Calculated properties

formula; symmetry; system; method; remark; result
cubic RuSi; Pm-3m, no. 221; niobium replacing silicon (Nb_Si); r2SCAN; -; "Nb Bader charge 1.40 e; μ(Nb) 0 μ_B; trace of the relaxation volume tensor 7.8 Å³; minimum Nb-Ru distance 2.59 angstrom; minimum Nb-Si distance 2.93 angstrom"
clean Al(111) surface; -; "F atom (in F5W; bonded to W; F-W 1.90 Å) of the adsorbed product of the step WF6 → WF5* + F*, θ = 0.91 nm⁻²"; r²SCAN ΔSCF on r²SCAN+rVV10 geometries; "its lab check passed, but had no case like this; the product may have lower forms"; EB(F 1s) (EF = 0, calibrated to one experimental line) 683.10 eV
Si(100)-(2×1), with one H on each dimer atom; -; band of the N-C stretch of CH3 bonded to N (one mode per cell) at the reacting site after the step Si-H* + Hf(NEtMe)4 → Si-NEtMe* + HfH(NEtMe)3, 1.2 nm² cell; r²SCAN+rVV10; the product may have lower forms; harmonic normal-mode frequency 1017 1/cm
a single W adatom on W(110) with Mo in a quarter of its top layer; -; -; transition-state theory on RPBE with r²SCAN+rVV10's prefactor; "not checked against measurements; the added element's arrangement is assumed"; "single-path hopping rate in the most favorable direction at 25 °C 0.00088 s⁻¹; single-path hopping rate in the most favorable direction at 100 °C 1.0 s⁻¹; single-path hopping rate in the most favorable direction at 250 °C 3300 s⁻¹; single-path hopping rate in the most favorable direction at 400 °C 290000 s⁻¹"